r²SCAN+U run on manganostibite (Mn7SbO8(AsO4)) finished: effective hole mass parallel to a = 3.8 mₑ
DFT-r2SCAN run on TaPd5Pt2 in Pbam, orthorhombic finished: imaginary part of the dielectric constant due to interband transitions at 0.5 eV = 70, imaginary part of the dielectric constant due to interband transitions at 0.75 eV = 65, imaginary part of the dielectric constant due to interband transitions at 1 eV = 62, imaginary part of the dielectric constant due to interband transitions at 1.25 eV = 56, imaginary part of the dielectric constant due to interband transitions at 1.5 eV = 46, imaginary part of the dielectric constant due to interband transitions at 2 eV = 32